DFT results

Calculations on CaCdO$_{2}$ (R$\bar{3}$m, no. 166) with r²SCANh yield a formation energy of -2.19 eV per atom.
With GGA-PBE, we obtain for YCu$_{4}$In (F$\bar{4}$3m, no. 216) a formation energy of -0.28 eV per atom.
Calculations on RbSrPa$_{2}$O$_{6}$ (P2$_{1}$/m, no. 11) with r²SCAN yield a formation energy of -3.42 eV per atom.
With r²SCAN+U, we obtain for Ba$_{2}$MnUO$_{6}$ (Fm$\bar{3}$m, no. 225) a formation energy of -3.12 eV per atom.
Calculations on Mn$_{2}$GeO$_{5}$ (P$\bar{1}$, no. 2) with r²SCAN+U+rVV10 yield a formation energy of -1.93 eV per atom.
Calculations on RbKPd (Pnma, no. 62) with GGA-PBE yield a formation energy of 0.08 eV per atom.
With r²SCAN+rVV10, we obtain for Cs2AgNbS4 (I-4) a formation energy of -1.16 eV per atom.
With r²SCAN+rVV10, we obtain for KBe$_{2}$F$_{5}$ (C2/c, no. 15) a formation energy of -3.46 eV per atom.
Calculations on KTaN2 (P41212) with r²SCAN+rVV10 yield a formation energy of -1.13 eV per atom.
Calculations on ZnIr(CN)2 (Cmcm) with r²SCAN yield a formation energy of 0.24 eV per atom.
Calculations on MnNpF$_{6}$ (I4/m, no. 87) with r²SCAN+U yield a formation energy of -3.59 eV per atom.
Calculations on KSc(CO3)2 (R-3) with HSE yield a formation energy of -2.21 eV per atom.
With r²SCAN+U, we obtain for NiFe5O8 (P2/m) a formation energy of -1.57 eV per atom.
Experimentally, LiFeO2 (cubic, Fm-3m) has a formation enthalpy of -769 kJ/mol (298 K). Calculations on LiFeO$_{2}$ (I$\bar{4}$2d, no. 122) with r²SCAN+U yield a formation energy of -1.93 eV per atom.
With r²SCAN+rVV10, we obtain for Pb$_{5}$S$_{2}$I$_{6}$ (C2/m, no. 12) a formation energy of -0.72 eV per atom.
Calculations on Pb$_{3}$Te$_{2}$Br$_{2}$ (R$\bar{3}$m, no. 166) with optB86b-vdW yield a formation energy of -0.59 eV per atom.
With r²SCAN+D4, we obtain for CI$_{4}$ (I$\bar{4}$2m, no. 121) a formation energy of 0.55 eV per atom.
Calculations on Cs$_{2}$Rb$_{7}$I$_{9}$ (Amm2, no. 38) with r²SCAN yield a formation energy of -1.69 eV per atom.
Calculations on Nowotny–Juza LiZnAs with HSE yield a formation energy of -0.62 eV per atom.
With r²SCAN, we obtain for Na$_{3}$Nb$_{3}$O$_{6}$(BO$_{3}$)$_{2}$ (Pc, no. 7) a formation energy of -2.69 eV per atom.
Calculations on MnPdTe (P4/nmm, no. 129) with r²SCAN+rVV10 yield a formation energy of -0.42 eV per atom.
Calculations on Rb$_{2}$HgCl$_{4}$ (Ama2, no. 40) with r²SCAN+rVV10 yield a formation energy of -1.68 eV per atom.
With r²SCAN, we obtain for Lu$_{5}$Re$_{2}$O$_{12}$ (C2/m, no. 12) a formation energy of -3.15 eV per atom.
With GGA-PBEsol, we obtain for ScRe4Si2 (P42/mnm) a formation energy of -0.46 eV per atom.